First-principles data

Cd13Fe (space group C2/m) | PBEsol | atomic volume: 20 Å³ per atom
CdMgHg2STe3 (space group Aem2) | PBE | atomic volume: 33 Å³ per atom
PdFe2 (space group P63/mmc) | PBEsol | atomic volume: 13 Å³ per atom
VHfSiGe (space group Pmm2), (001) biaxial strain, ε = +3.6% | PBEsol | atomic volume: 16 Å³ per atom
Cu2AgCo2 (space group R-3m), (0001) biaxial strain, ε = -1.2% | PET-OMat-S (machine-learned potential) | atomic volume: 13 Å³ per atom
CaLi2RbSe4 (space group I4mm) | PET-OMat-S (machine-learned potential) | atomic volume: 24 Å³ per atom
Hf2CO (space group R-3m) | LDA | atomic volume: 12 Å³ per atom
Nb2SrBaO6 (space group P4/mmm) | SevenNet-l3i5 (machine-learned potential) | atomic volume: 14 Å³ per atom